DFT results

formula; space group; case; theory; remark; highest-frequency Γ mode without LO–TO splitting [1/cm]
WMoO6; P4mm; -1.5% biaxial strain in the (001) plane; DFT (PBE); without LO-TO splitting; 1029
Sn2SSe; P4/mmm; +1.6% uniaxial strain along [100]; DFT (PBE); without LO-TO splitting; 92
fluorite-type CoSi₂; Fm3̄m, cubic; -; DFT-LDA; without LO-TO splitting; 355
Al₅GaP₆; P31m, trigonal; -; r²SCAN+D3(BJ)-ATM; without LO-TO splitting; 446